First-principles data

r²SCAN+rVV10 run on (101)-oriented alpha-cristobalite SiO2 with 4.9 Q3 Si-OH surface sites per nm², loss peak (mostly the antisymmetric C-H stretch of CH3 bonded to Si) in the infrared difference spectrum (after less before, reacting groups only, field normal to the surface, 20 cm-1 line width) of the step O-SiMe3* + SiH(NMe2)3 → O-SiH(NMe2)2* + SiMe3(NMe2) (earlier: SiMe3(NMe2) binds at O-H and loses NMe2 as HNMe2), 1.6 nm² cell (remark: not checked against measurements; the product may have lower forms) finished: equivalent single-line IR intensity of the bleach (peak-height basis, per cell) = 10 km/mol
r²SCAN+rVV10 run on Si(100)-(2×1), with one H on each dimer atom, loss peak (mostly the Si-H stretch of SiH bonded to three Si) in the infrared difference spectrum (after less before, reacting groups only, field normal to the surface, 20 cm-1 line width) of the step Si-H* + B2H6 → Si-B2H5* + H2, 1.2 nm² cell (remark: not checked against measurements; the product may have lower forms) finished: equivalent single-line IR intensity of the bleach (peak-height basis, per cell) = 18 km/mol